Simulation summary

crystal & system & functional & remark & result \\
\hline
near-interface trivalent germanium (two Ge back bonds, one O back bond), Al$_2$O$_3$ on Ge(001) & 0.9 Å into the Ge from interface 1, the upper (001) face of Ge against Al2O3, total charge 0, reaction: Ge• + HCl → Ge-Cl + H & RPBE & one path at one site in one model; the released atom ends up bonded, not free; not checked against measurements & forward reaction barrier 0.18 eV \\
near-interface trivalent silicon (two Si back bonds, one O back bond), SiO$_2$ on Si(001) & 1.2 Å into the Si from interface 1, total charge +1, reaction: Si-H + H on an anion → bare Si + H2 & HSE & one path at one site in one model; the reactants have a lower arrangement; this method missed its lab check & forward reaction barrier 0.90 eV; energy difference between final and initial states, E$_f$ − E$_i$ 0.33 eV \\
near-interface Ge dangling bond with two Si and one Ge back-bonds at SiO$_2$ on strain-relaxed Si$_{0.5}$Ge$_{0.5}$(001) & 0.5 Å into the Si0.5Ge0.5 from interface 2, total charge 0, reaction: Ge-H + HCl → Ge-Cl + H2 & HISS & one path at one site in one model; the start differs between HSE06 and r2SCAN; not checked against measurements & forward reaction barrier 1.54 eV; energy difference between final and initial states, E$_f$ − E$_i$ 0.32 eV \\
O vacancy near an interface of the HfO$_2$/SiO$_2$/Si(110) stack & 2.0 Å into the amorphous SiO2 from interface 3, the second interface of SiO2 with HfO2, total charge +1, reaction: H in the O vacancy → the vacancy + H on a nearby anion & r²SCAN & one path at one site in one model; not checked against measurements & forward reaction barrier 2.67 eV \\
an O vacancy near the interface of Al2O3 on In-terminated InP(001) & 5.8 Å into the amorphous Al2O3 from interface 1, the upper cation-terminated (001) face of InP against Al2O3, total charge +1, reaction: H in the O vacancy → the vacancy + H on a nearby anion & HISS & one path at one site in one model; not checked against measurements & forward reaction barrier 2.44 eV \\
regular Si-Si bond near the SiO$_2$/Si$_{0.75}$Ge$_{0.25}$(001) interface with Si$_{0.75}$Ge$_{0.25}$ strained to Si & 1.6 Å into the Si0.75Ge0.25 from interface 1, total charge 0, reaction: Si-Si + H2S → Si-SH + H-Si & r²SCAN & one path at one site in one model; an end point may not be fully relaxed; more than one step, with one saddle converged; the reactants have a lower arrangement; not checked against measurements & forward reaction barrier 2.03 eV \\
V_O defect in the interface region of HfO$_2$ on Si(001) & 2.7 Å into the amorphous HfO2 from interface 1, the upper (001) face of Si against HfO2, total charge +2, reaction: H in the O vacancy + H on a nearby anion → the vacancy + H2 & HSE & one path at one site in one model; not checked against measurements & forward reaction barrier 0.99 eV \\
an In dangling bond (backed by two As and one O) near the interface of Al2O3 on In-terminated InAs(001) & 0.7 Å into the InAs from interface 2, the lower cation-terminated (001) face of InAs against Al2O3, total charge +1, reaction: In-H + H in a bond of the channel → bare In + H2 & HISS & one path at one site in one model; not checked against measurements & forward reaction barrier 0.84 eV; activation energy for the reverse reaction, E$_a$,r 1.61 eV; energy difference between final and initial states, E$_f$ − E$_i$ -0.76 eV \\
regular N atom near the interface of nitrided SiO2 on the polar faces of 4H-SiC & 1.0 Å into the 4H-SiC from interface 2, the C face, (000-1), of 4H-SiC against nitrided SiO2, total charge +1, reaction: H in a bond of the channel → H on the interface's N & HSE & one path at one site in one model; the reactants have a lower arrangement; not checked against measurements & forward reaction barrier 0.39 eV; energy difference between final and initial states, E$_f$ − E$_i$ -0.48 eV \\
dangling bond on a C atom bonded to three C, near the interface of SiO$_2$ on diamond(111) & 0.7 Å into the diamond from interface 1, total charge +1, reaction: C-H + H on an anion → bare C + H2 & HISS & one path at one site in one model; not checked against measurements & forward reaction barrier 3.57 eV; activation energy for the reverse reaction, E$_a$,r 0.30 eV; energy difference between final and initial states, E$_f$ − E$_i$ 3.28 eV \\
ordinary Si-O bond near the interface of Si$_4$O$_5$N$_2$ with Si(001) & 1.4 Å into the amorphous Si4O5N2 from interface 1, total charge 0, reaction: among the atoms of Si-O + H2, a step that breaks H-H and forms Si-H and O-H & r2SCAN+rVV10 & one path at one site in one model; a more direct path may be much lower; not checked against measurements & forward reaction barrier 2.78 eV \\
an O vacancy near the interface of amorphous Al2O3 on amorphous SiO2 & 6.1 Å into the amorphous SiO2 from interface 1, total charge 0, reaction: among the atoms of Si-Si + a free H atom, a step that forms Si-H & r2SCAN+rVV10 & one path at one site in one model; a more direct path may be much lower; may include a change elsewhere in the stack; the start is hardly a minimum; not checked against measurements & forward reaction barrier 0.02 eV \\
V_O near the orthorhombic Hf$_{0.5}$Zr$_{0.5}$O$_2$(100)/amorphous Al$_2$O$_3$ interface & 1.3 Å into the amorphous Al2O3 from interface 1, total charge +1, reaction: H in the O vacancy → the vacancy + H on a nearby anion & HSE & one path at one site in one model; not checked against measurements & forward reaction barrier 2.28 eV; activation energy for the reverse reaction, E$_a$,r 0.09 eV; energy difference between final and initial states, E$_f$ − E$_i$ 2.18 eV \\
Si dangling bond back-bonded to three Si atoms near the Al$_2$O$_3$/Si(001) interface & 0.5 Å into the Si from interface 2, the lower (001) face of Si against Al2O3, total charge 0, reaction: Si-H + HF → Si-F + H2 & RPBE & one path at one site in one model; not checked against measurements & forward reaction barrier 1.03 eV; activation energy for the reverse reaction, E$_a$,r 1.66 eV; energy difference between final and initial states, E$_f$ − E$_i$ -0.63 eV \\
an As dangling bond (backed by two Ga and one As) near the interface of Al2O3 on As-terminated GaAs(001) & 1.6 Å into the GaAs from interface 2, the lower As-terminated (001) face of GaAs against Al2O3, total charge 0, reaction: As-H + H2O → As-OH + H2 & HSE & one path at one site in one model; a route with other bond changes is lower; an end point may not be fully relaxed; more than one step, with one saddle converged; the path dips below its start; a lower spin state wasn't relaxed; not checked against measurements & forward reaction barrier 2.62 eV \\
O vacancy near the a-Al$_2$O$_3$/SnO(001) interface & 6.0 Å into the amorphous Al2O3 from interface 1, total charge 0, reaction: the O vacancy + H2 → 2 H on its cations & HSE06+D3(BJ) & one path at one site in one model; not checked against measurements & forward reaction barrier 0.48 eV; activation energy for the reverse reaction, E$_a$,r 2.01 eV; energy difference between final and initial states, E$_f$ − E$_i$ -1.52 eV \\
oxygen vacancy near the a-Hf$_{0.5}$Zr$_{0.5}$O$_2$/a-SiO$_2$ interface & 1.2 Å into the amorphous Hf0.5Zr0.5O2 from interface 1, total charge 0, reaction: the O vacancy + H2 → 2 H on its cations & r2SCAN+rVV10 & one path at one site in one model; the H2 is bound to the site; the start differs between HSE06 and r2SCAN; not checked against measurements & forward reaction barrier 0.10 eV; energy difference between final and initial states, E$_f$ − E$_i$ -1.77 eV \\
an O vacancy near the interface of SiO2 on the polar faces of GaN & 3.0 Å into the amorphous SiO2 from interface 1, the Ga face, (0001), of GaN against SiO2, total charge 0, reaction: Si-Si + H2O → Si-OH + H-Si & r2SCAN+rVV10 & one path at one site in one model; may include a change elsewhere in the stack; not checked against measurements & forward reaction barrier 1.01 eV; activation energy for the reverse reaction, E$_a$,r 1.80 eV; energy difference between final and initial states, E$_f$ − E$_i$ -0.80 eV \\